* amorphous SiO₂ surface with an OH density of 4.1 nm⁻², H2 adsorbed on a full inhibitor layer of butanoic acid (bound by nPrCOOH + OH* → C4H7O2* + H2O; 3.4 per nm²), A = 1.45 nm² per cell: HSE06-D3(BJ)//r²SCAN+rVV10 (remark: r2SCAN+rVV10 missed its lab check on layers' densities and losses; one patch of a glass that a learned potential made; the slab has a lower form) molecular adsorption energy (negative if bound) -0.12 eV
* O-covered TiN(111) (1 ML O in the sites the next N layer would occupy), 1/3 of the O carrying H, reaction O-H* + Ru(C6H6)(chd) → O-Ru(chd)(C6H6·H)* (Ru(C6H6)(chd) = (benzene)(1,3-cyclohexadiene)ruthenium), A = 0.93 nm² per cell: RPBE//r²SCAN+rVV10 (remark: not checked against measurements) reaction energy (from the separated reactants to the adsorbed products) 2.29 eV
* Ru(0001)-(2×2)-O (0.25 ML, hcp sites), reaction Ru(EtCp)2 → C14H17Ru* + H* (by C-H scission, on the surface's metal atoms; Ru(EtCp)2 = bis(ethylcyclopentadienyl)ruthenium) at a full inhibitor layer of (dimethylamino)trimethylsilane (bound by SiMe3(NMe2) → SiC3H9* + C2H6N*; 1.1 per nm²), A = 1.76 nm², P = 10 Pa: transition-state theory on optB88-vdW//r²SCAN+rVV10 (remark: not checked against measurements; assumes that the H is carried off; the inhibitors move aside, over an unknown barrier; with estimated vibrations) log10 of the net rate per site in s⁻¹, ignoring competing reactions (150 °C) -3.2, log10 of the net rate per site in s⁻¹, ignoring competing reactions (250 °C) -2.6, log10 of the net rate per site in s⁻¹, ignoring competing reactions (350 °C) -2.2
* bare Mo(110), reaction MoO2Cl2 → MoO2Cl* + Cl* at a full inhibitor layer of phenylphosphonic acid (bound by PhPO3H2 → PC6H6O3* + ½ H2; 2.0 per nm²), 1.54 nm² cell: r²SCAN+rVV10 (remark: not checked against measurements; other bonds change too) reaction energy (from the separated reactants to the adsorbed products) -2.07 eV
* bare W(110), reaction MoO2Br2 → MoO2Br* + Br*, 1.13 nm² cell: RPBE//r²SCAN+rVV10 (remark: r2SCAN+rVV10 missed its lab check on barriers; a higher saddle may lie on the way; a lower, reacted state exists; the saddle may be that of another motion) activation barrier (from the adsorbed state) -0.17 eV
* amorphous HfO2 with 6.7 OH per nm², reaction HfCl4 → HfCl3* + Cl* at a full inhibitor layer of HCOOH (bound by HCOOH + OH* → CHO2* + H2O; 6.7 per nm²), 1.19 nm² cell, gas at 10 Pa: transition-state theory on HSE06-D3(BJ)//r²SCAN+rVV10 (remark: not checked against measurements; from a constrained structure, not a true saddle; one patch of a glass that a learned potential made; other bonds change too; with estimated vibrations) log10 of the rate constant of the reaction from the adsorbed state in s⁻¹ (250 °C) -5.4
* clean Cu(111), reaction [C6H6N]* + Ru(dmpd)2 → dmpd* + [C6H6N]Ru(dmpd) (Ru(dmpd)2 = bis(2,4-dimethylpentadienyl)ruthenium) at a full inhibitor layer of aniline (bound by aniline → C6H6N* + ½ H2; 5.4 per nm²), A = 1.48 nm² per cell: r²SCAN+rVV10 (remark: not checked against measurements; a surface atom is drawn up, over an unknown barrier; an inhibitor lifts off the surface, over an unknown barrier; from a constrained structure, not a true saddle) transition-state energy (relative to the separated reactants) 3.28 eV, activation barrier (from the adsorbed state) 3.79 eV
* amorphous Al2O3 with 7.2 F per nm², reaction F* + MoCl5 → Cl* + MoFCl4, 1.11 nm² cell: rev-vdW-DF2//r²SCAN+rVV10 (remark: r2SCAN+rVV10 missed its lab check on barriers; one patch of a glass that a learned potential made; other bonds change too; the slab has a lower form) transition-state energy (relative to the separated reactants) -1.04 eV